Compound; Symmetry; System; expt.; Functional; Remark; Result
BaCa4Te5; C2/m; electrons; -; r2SCAN + spin-orbit coupling; -; "Seebeck coefficient α for a doping density of 1e+18/cm³ at room temperature -485 μV/K; Seebeck coefficient α for a doping density of 1e+19/cm³ at room temperature -291 μV/K; Seebeck coefficient α for a doping density of 1e+20/cm³ at room temperature -120 μV/K; Seebeck coefficient α for a doping density of 1e+21/cm³ at room temperature -28 μV/K"
Sr5Ge3; No. 140; -; -; HSE06 + spin-orbit coupling; -; "Seebeck coefficient S of the undoped material at room temperature 37 μV/K; Seebeck coefficient S of the undoped material at 600 K 11 μV/K; Seebeck coefficient S of the undoped material at 900 K -17 μV/K"
ordered In0.5Ga0.5O; No. 166; -; -; HSE06 + spin-orbit coupling; -; "undoped electrical conductivity over relaxation time along the a axis at room temperature 4.7 ×10¹⁸ per Ω m s; undoped electrical conductivity over relaxation time along the a axis at 600 K 14 ×10¹⁸ per Ω m s; undoped electrical conductivity over relaxation time along the a axis at 900 K 25 ×10¹⁸ per Ω m s; c-axis electrical conductivity per relaxation time σ/τ of the undoped material at room temperature 0.25 ×10¹⁸ per Ω m s; c-axis electrical conductivity per relaxation time σ/τ of the undoped material at 600 K 0.83 ×10¹⁸ per Ω m s; c-axis electrical conductivity per relaxation time σ/τ of the undoped material at 900 K 1.5 ×10¹⁸ per Ω m s"
MgNiGe2O6; No. 15; -; -; r2SCAN+U; -; "highest lattice vibrational frequency 919 1/cm; highest LO phonon frequency at Γ 904 1/cm; DOS-weighted average phonon frequency ωav 401 1/cm; Debye temperature from the first moment of the phonon density of states 770 K; maximum phonon gap 163 1/cm; ZPVE 74.7 meV per atom"
BaSbO(BO3); No. 62; -; -; r2SCAN; without LO-TO splitting; highest-frequency Γ mode without LO–TO splitting 1298 1/cm
ordered MoSe0.5S1.5; No. 156; -; -; r2SCAN; -; "VBM shift per unit temperature at room temperature excluding lattice expansion 0.00 meV/K; shift of the valence band top due to zero-point vibrations in a fixed cell 3 meV; electron–phonon renormalisation of the valence band maximum at room temperature with fixed lattice parameters 3 meV"
Cs2Al2O(PO4)2; No. 2; n-type carriers; -; HSE06 + spin-orbit coupling; -; "Seebeck coefficient α for a doping density of 1e+18/cm³ at 600 K -482 μV/K; Seebeck coefficient α for a doping density of 1e+19/cm³ at 600 K -287 μV/K; Seebeck coefficient α for a doping density of 1e+20/cm³ at 600 K -116 μV/K"
α-AuSe; -; -; -; HSE06 + spin-orbit coupling; -; "intrinsic σ/τ along the most conductive axis at room temperature 59 ×10¹⁸ per Ω m s; intrinsic σ/τ along the most conductive axis at 600 K 60 ×10¹⁸ per Ω m s; intrinsic σ/τ along the most conductive axis at 900 K 64 ×10¹⁸ per Ω m s; undoped σ/τ along the second-best conducting axis at room temperature 52 ×10¹⁸ per Ω m s; undoped σ/τ along the second-best conducting axis at 600 K 54 ×10¹⁸ per Ω m s; undoped σ/τ along the second-best conducting axis at 900 K 58 ×10¹⁸ per Ω m s"
Er2SiO4S; Cmce; at 600 K; -; r2SCAN; -; "grain-interior phonon thermal conductivity parallel to a at 100 nm grain size 1.7 W m⁻¹ K⁻¹; κL along b in a single 100 nm grain 1.4 W m⁻¹ K⁻¹; lattice contribution to the thermal conductivity along c within one grain of size 100 nm 1.8 W m⁻¹ K⁻¹"
LuSF; No. 166; -; LuSF (hexagonal β, P63/mmc): density = 6.73 g/cm³ (X-ray density); r2SCAN; -; "energy above the hull (EAH) 22 meV per atom; E_coh per atom 5.95 eV/atom; calculated density 6.84 g/cm^3"
Ag2AlBS4; No. 82; -; -; r2SCAN; -; "highest electromechanical coupling k² in the thickness-shear mode 8.2 %; maximum e31,f of a clamped film 0.51 C m⁻²; maximum piezoelectric energy-harvesting figure of merit (FOM) 3.4 GPa"
ordered Mg0.75Hg0.25S; No. 31; -; -; r2SCAN; -; "conduction band edge slope dE_c/dT at room temperature with fixed lattice parameters -0.33 meV/K; fixed-lattice zero-point renormalisation of the conduction band edge -73 meV; conduction band edge shift at room temperature (fixed lattice) -140 meV"